{"compound": "AuGaTe3", "space_group": "P-1", "method": "r2SCAN+rVV10", "Au-site V_zz [×10²¹ V/m²]": 23.4, "η_Q(Au)": 0.35, "size of the Au NMR quadrupolar coupling C_Q [MHz]": 310, "maximum gold nuclear quadrupole resonance (NQR) frequency [MHz]": 158}
{"compound": "NbAuZn4", "space_group": "P6/mmm", "method": "r2SCAN", "Au-site V_zz [×10²¹ V/m²]": -27.5, "η_Q(Au)": 0.00}
{"compound": "GaZnAuZr", "space_group": "Pmmm", "method": "r2SCAN", "Au-site V_zz [×10²¹ V/m²]": 12.8, "η_Q(Au)": 0.44}
{"compound": "PtYLa", "space_group": "P4/nmm", "method": "r2SCAN", "La-site V_zz [×10²¹ V/m²]": 4.71, "size of the La NMR quadrupolar coupling C_Q [MHz]": 23.5, "maximum lanthanum nuclear quadrupole resonance (NQR) frequency [MHz]": 5.03}